- (101) surface of α-cristobalite SiO2 with a single-silanol density of 4.9 nm⁻², C atom (in a molecule with no bond to the surface; bonded to 3 H and Si; one of 3 alike) of intact adsorbed SiMe3(OMe), θ = 0.61 nm⁻²: r2SCAN+rVV10 d_C-H 1.09 Å, d_C-Si 1.86 Å, vertical distance above the highest heavy atom of the adsorbate-free surface 1.9 Å